Q: What does r²SCAN give for interstitial Co in amorphous MgAl₂O₄ (charge q = +1, average of all cells) (remark: not checked against measurements; a learned potential made the glass)?
A: The barrier to migrate 10 Å from its lowest site is 1.80 eV.

Q: What does HSE06 on r2SCAN geometries give for an extra Ir atom in amorphous AlN (charge +1, mean over cells) (remark: not checked against measurements; a learned potential made the glass; a lower path may be missing; an electronic state is unsure)?
A: The barrier to migrate 10 Å from its lowest site is 3.68 eV.